RPBE run on Al diffusion along the Σ13 (510)[001] symmetric tilt grain boundary in fcc Cu (remark: the same calculation in r2SCAN missed its lab check) finished: substitutional aluminum energy relative to the most stable aluminum state there = 0.00 eV, substitutional aluminum–copper vacancy pair energy relative to the most stable aluminum state there = 0.25 eV, E(Al interstitial or interstitialcy) − E(most stable Al state there) = 0.21 eV
RPBE run on grain boundary diffusion of Al in bcc Mo along the Σ5(310)[001] symmetric tilt boundary (remark: the same calculation in r2SCAN missed its lab check) finished: substitutional aluminum energy relative to the most stable aluminum state there = 0.00 eV, E(Al interstitial or interstitialcy) − E(most stable Al state there) = 1.57 eV
RPBE run on Al diffusion along the coincidence interface of Cu(111) with Al-terminated wurtzite AlN(0001), matched at 13:9 surface cells, rotated by 13.9°, AlN strained by -2.2% and -2.2% (remark: the same calculation in r2SCAN missed its lab check; an idealized interface) finished: substitutional aluminum energy relative to the most stable aluminum state there = 0.00 eV, substitutional aluminum–copper vacancy pair energy relative to the most stable aluminum state there = 0.97 eV
DFT (r2SCAN) run on Al diffusion along the (11-23)[1-100] symmetric tilt grain boundary in hcp Ru (remark: this method missed its lab check) finished: substitutional aluminum energy relative to the most stable aluminum state there = 0.00 eV, substitutional aluminum–ruthenium vacancy pair energy relative to the most stable aluminum state there = 1.57 eV, E(Al interstitial or interstitialcy) − E(most stable Al state there) = 1.69 eV